Computed values

| crystal | space group | system | functional | remark | result |
|---|---|---|---|---|---|
| a-Si3N4 slab terminated by NH2 (4.3 nm⁻²) and NH (4.3 nm⁻²) | - | iodoethane adsorbed, 1.16 nm² of surface per supercell | transition-state theory on ωB97M-V//r2SCAN+rVV10 | not checked against measurements; one patch of a glass that a learned potential made; the slab has a lower form | activation energy for molecular desorption from the Arrhenius equation at 250 °C 0.52 eV; log10 of the molecular desorption rate constant in s⁻¹ at 150 °C 10.2; log10 of the molecular desorption rate constant in s⁻¹ at 250 °C 11.4; log10 of the molecular desorption rate constant in s⁻¹ at 350 °C 12.2; log10 of the molecular desorption rate constant in s⁻¹ at 450 °C 12.8 |
| amorphous GeSe2 with one added Mo atom | - | mean over the most stable site of each cell | r²SCAN | not checked against measurements; a learned potential made the glass; the guest binds to a flaw of the glass in some cells; charge or spin leaves the guest in some cells; inside a band | (3+/2+) thermodynamic transition level above the valence band edge -0.62 eV |
| wurtzite Al0.67Sc0.33N with 16.7% Ga on the cation sublattice | - | (0001) film, +3% biaxial strain, one Al24Sc16Ga8N48 SQS | r2SCAN+rVV10 | - | mass density 3.775 g/cc; effective polar optical phonon frequency in the plane normal to c 562 cm⁻¹; effective frequency of polar phonons polarized along c 422 cm⁻¹ |
| gas-phase electron-impact dissociative ionization GaBr + e⁻ → Ga⁺ + Br + 2e⁻ | - | - | ωB97M-V//ωB97X-D3(BJ) | not checked against measurements | 0 K thermochemical threshold energy 9.99 eV |
| O at the coincidence interface of Ru(0001) with two sheets of graphene | - | one solute atom per 0.82 nm², matched at 13:16 surface cells, rotated by 13.9°, graphene strained by -1% and -1% | rev-vdW-DF2 | the same calculation in r2SCAN missed its lab check; an idealized interface, with no sites tried inside the graphene | Rice–Wang ΔW_sep per solute atom (solute on the graphene fracture surface, < 0 if embrittling) 2.74 eV |
| the gas-phase ion-pair formation e⁻ + IrO2(OH)2 → IrO(OH)2⁺ + O⁻ + e⁻ | - | - | r2SCAN-D4//ωB97X-D3(BJ) | not checked against measurements | 0 K thermochemical threshold energy 11.34 eV |
| hydrogenated amorphous silicon (a-Si:H) containing 10% hydrogen (H12Si108 supercell) | - | one CO2 molecule | rev-vdW-DF2 on r2SCAN+rVV10 geometries | not checked against measurements; a learned potential made the glass; for the intact gas, which may also react with the glass | median over 5 cells of the minimum solution energy (relative to the free gas, negative if bound) -0.03 eV |
| Al(CH3CH(CH2)CH3)Cl surface species on Al3Ti(110) cut so that Al forms the outermost layer | - | - | RPBE//rev-vdW-DF2 | the same calculation in rev-vdW-DF2 missed its lab check | formation energy w.r.t. Al(s) + CH4(g) + HCl(g) + H2(g) 1.48 eV |
| cubic VRh3 | Pm-3m | - | r2SCAN + Boltzmann transport | this method missed its lab check | intrinsic (phonon-limited) resistivity ρ at 295 K 10.3 μΩ-cm; intrinsic (phonon-limited) resistivity ρ at 373 K 13.4 μΩ-cm; intrinsic (phonon-limited) resistivity ρ at 673 K 25.0 μΩ-cm |
| dissociative electron attachment to gas-phase NbO(OH)2 forming OH⁻ and NbO(OH) | - | - | CCSD(T)//ωB97X-D3(BJ) | not checked against measurements; some of this molecule's thresholds have a large triples correction | 0 K thermochemical threshold energy 3.65 eV |
| pair of neutral Be and Na atoms in vacuum | - | lowest-energy spin-unrestricted solution found | scalar-relativistic r2SCAN | - | number of unpaired electrons (nα − nβ) at r = 0.6 Å 1; number of unpaired electrons (nα − nβ) at r = 0.7 Å 1; number of unpaired electrons (nα − nβ) at r = 0.8 Å 1; number of unpaired electrons (nα − nβ) at r = 0.9 Å 1; number of unpaired electrons (nα − nβ) at r = 1 Å 1; number of unpaired electrons (nα − nβ) at r = 1.1 Å 1 |
| isolated Ti atom on substrate-free 1H-TaS2 single layer with a through-thickness S divacancy, one S atom missing from each face at the same lateral site | - | activated state for permeation through the membrane | rev-vdW-DF2 | - | atom-to-midplane distance of the sheet 0.51 Å; q_Bader(Ti) 0.87 e; Hirshfeld magnetic moment of Ti 0.00 μB; spin moment of the whole cell (N↑ − N↓) 0 μB; shortest Ti–Ta interatomic distance 2.45 Å; shortest Ti–S interatomic distance 2.52 Å |